Simulation summary

isolated system of one neutral boron atom and one neutral potassium atom, lowest-energy electronic solution found, interaction potential in units of the bare nucleus–nucleus Coulomb energy by scalar-relativistic r²SCAN (remark: not checked against measurements) => Coulomb screening factor for atoms 0.3 Å apart 0.218, Coulomb screening factor for atoms 0.35 Å apart 0.177, Coulomb screening factor for atoms 0.4 Å apart 0.145, Coulomb screening factor for atoms 0.45 Å apart 0.122, Coulomb screening factor for atoms 0.5 Å apart 0.104, Coulomb screening factor for atoms 0.6 Å apart 0.0792